Simulation summary

At the r2SCAN level, Zr<sub>48</sub>Si<sub>15</sub>Bi in P1 shows an E<sub>form</sub> of -0.58 eV/atom.
At the r²SCANh level, Be8Cd8Sn16SbP31 in P1 shows an E<sub>form</sub> of -0.21 eV/atom.
At the r2SCAN level, HgCd<sub>4</sub>Te<sub>5</sub> in I-4 shows an E<sub>form</sub> of -0.50 eV/atom.
At the HSE06 level, Ta<sub>3</sub>O<sub>2</sub> in Aem2 shows an E<sub>form</sub> of -1.60 eV/atom.
At the r²SCAN+rVV10 level, LiMgPdSb in F-43m shows an E<sub>form</sub> of -0.48 eV/atom.
At the r2SCAN level, sodium metaborate in R-3c shows an E<sub>form</sub> of -2.44 eV/atom. Experiment gives NaBO2 (R-3c) a formation enthalpy of -977 kJ/mol (298 K).
At the LDA level, Pb31GeSe32 in R3m shows an E<sub>form</sub> of -0.51 eV/atom.
According to HSE06+D3, Sn8Ge(SCN)7NSF8 in Cm (no spin) has an E<sub>form</sub> of -0.53 eV/atom.
At the r²SCAN+rVV10 level, MnGe<sub>2</sub>Se<sub>4</sub> in C2/m shows an E<sub>form</sub> of -0.40 eV/atom.
According to r2SCAN, Ta<sub>2</sub>TcOs in Fm-3m has an E<sub>form</sub> of -0.49 eV/atom.
According to r2SCAN, TiIn<sub>31</sub>P<sub>32</sub> in P-43m has an E<sub>form</sub> of -0.38 eV/atom.
At the r²SCAN+rVV10 level, HfTi<sub>2</sub>Ge in Cmcm shows an E<sub>form</sub> of -0.58 eV/atom.
At the HSE06 level, scandium oxyorthosilicate in C2/c shows an E<sub>form</sub> of -3.46 eV/atom.
According to r2SCAN, Hf<sub>5</sub>NiAs<sub>3</sub> in P6<sub>3</sub>/mcm has an E<sub>form</sub> of -0.81 eV/atom.
At the HSEsol level, Sr3GaN3 in P63/m shows an E<sub>form</sub> of -0.72 eV/atom.
According to HSE06, MgInAlTe4 in I-4 has an E<sub>form</sub> of -0.68 eV/atom.
According to r2SCAN, Sr<sub>2</sub>BiVO<sub>6</sub> in Cmc2<sub>1</sub> has an E<sub>form</sub> of -2.68 eV/atom.
At the r²SCAN+rVV10 level, tetragonal calcium titanate perovskite shows an E<sub>form</sub> of -3.51 eV/atom. In experiments on CaTiO3 (monoclinic), the formation enthalpy is -1662 kJ/mol.
According to r2SCAN, Ca<sub>3</sub>Ti<sub>2</sub>O<sub>7</sub> in Cmc2<sub>1</sub> has an E<sub>form</sub> of -3.42 eV/atom. When it is measured, the formation enthalpy is -3950.5 kJ/mol (298 K).
At the r²SCANh level, Sr2RhTaO6 in I4/m shows an E<sub>form</sub> of -2.78 eV/atom.
According to r2SCAN, TaCuGa<sub>2</sub> in P4/mmm has an E<sub>form</sub> of -0.20 eV/atom.
According to r2SCAN, TaSbO<sub>4</sub> in Pnna has an E<sub>form</sub> of -2.42 eV/atom.
According to r2SCAN, Y<sub>5</sub>CuTe<sub>4</sub> in I4/m has an E<sub>form</sub> of -1.29 eV/atom.
At the r2SCAN level, La3BiO6 in I213 shows an E<sub>form</sub> of -3.06 eV/atom.